Computed values

| formula | system | functional | remark | Al 2p3/2 BE shift from the substrate signal [eV] | Al 2p3/2 XPS shift due to initial-state effects, measured from the substrate's own peak [eV] | screening component of the substrate-referenced aluminum 2p3/2 binding-energy shift [eV] |
|---|---|---|---|---|---|---|
| a-Al₂O₃ (7.2 OH/nm²) | surface Al atom (bonded to 5 O, and to N of the adsorbate; 1.8 Å below the adsorbate-free surface's top heavy atom) beside intact adsorbed W(NtBu)2(NMe2)2, coverage 0.45 × 10¹⁴ cm⁻² | r2SCAN ΔSCF on r2SCAN+rVV10 geometries | its lab check passed, but had no case like this; one small patch, and a learned potential made the glass; the surface is metastable, as it has a lower form; at best metastable, as a reacted form is lower | 0.22 | 0.34 | -0.12 |